Simulation summary

Formula & System & Theory & Remark & log10(k$_{Eyring}$/s⁻¹) per bond at 80 °C with 1 mol/L pre-associated etchant \\
\hline
Ge–Si bond cleavage in GeH(SiH$_3$)(OH)-SiH$_3$ (SiGe cluster model) by HF$_2$⁻ and NH$_4$⁺ in aqueous solution & 1 M pre-complexed etchant, +3 explicit H2O, direct reaction, no adduct formed & ωB97M-V/C-PCM//B3LYP-D4 & this method missed its lab check; the change with temperature is unreliable; ωB97M-V's barriers for Ge and SiGe are far above those from measured etch rates & -10.7 \\